Simulation summary

In2Ga5AlN8 (space group Pm), neutral Ga interstitial, 32-atom cell
functional: PBE
calculated largest E_g near the Fermi energy: 0.893 eV
calculated gap between the highest occupied and lowest unoccupied levels: 0.000 eV

Al1 As2 Ga3 P2(010) slab (space group Cm), 9.8 Å film
functional: HSE06@PBE
calculated band-gap energy: 1.5 eV

Ge1 S2 Sb2 Te2 (space group R3m), 2D sheet, 1 layer
functional: PBEsol
calculated band-gap energy: 0.4 eV

scandium sesquitelluride (Sc₂Te₃) (space group R-3m), 2D sheet, 1 layer
functional: PBE+D3(BJ)
electron affinity χ: 4.8 eV

B2 Fe1 Mn1, (100) surface slab, about 7 Å thick (on the ordered crystal's own axes), with Ru for the outermost Fe
functional: PBEsol
workfunction: 5.0 eV

H1 In1 O2(100) slab (space group Pmn2₁), 10.0 Å film
functional: PBE+D4
ionization potential: 6.5 eV

B2 Ga4 P3 Sb3 (space group P1)
functional: PET-MAD-S 1.6 (machine-learned potential)
E_f: -0.1 eV/atom

As1 P1 Ta2, (010) surface slab, about 8 Å thick ({100} on the underlying tetragonal axes), with Ge for the outermost As
functional: r2SCAN+SOC
calculated band-gap energy: 0.0 eV

ZrTiSi2 (space group Pmn21), (100) surface, 3.7 Å film
functional: PBEsol
mean nearest-neighbour distance: 2.505 Å
film thickness (nucleus to nucleus): 2.087 Å
minimum interatomic distance: 2.392 Å

Mo1 Se2 Te2 W1 (space group P-6m2), neutral Se-on-W antisite (Se_{W}), 24-atom cell, from the pure elements
functional: PBE
remark: doubtful: it includes the strain energy of another functional's geometry
ΔE_f: 2.4 eV

B1 yttrium(III) nitride(001) slab, 7.4 Å film
functional: HSE06@PBE
ionization potential: 3.9 eV

MgZrRuIn (space group P4mm), (110) surface, 11.6 Å film
functional: MS2
remark: doubtful: it includes the strain energy of another functional's geometry
surface formation energy: 1.6 J/m2

Ge3 Pd2 Pt2 Si1 (space group Pm)
functional: LAK
D(E) averaged from about 0.4 eV below to about 0.4 eV above E_F: 0.249 states/eV per atom

Ge1 Si4 Sn1 (space group C222₁)
functional: GFN1-xTB (tight binding)
energy relative to the composition-weighted average of GeSi₂ and SnSi₂ in their I-4m2 forms: -96.18 meV per atom

Bi2 Mn1 Se2 Te2 (space group R-3m), 2D sheet, 2 layers
functional: CHGNet 0.3.0+D3(BJ) (machine-learned potential)
energy of cleavage: 0.3 J/m2

β-TaNO (space group P21/c), (001) surface, 10.1 Å film
functional: LAK
calculated band-gap energy: 2.3 eV
lab value: bulk TaNO (P21/c): band gap = 2.5 eV (approximate value)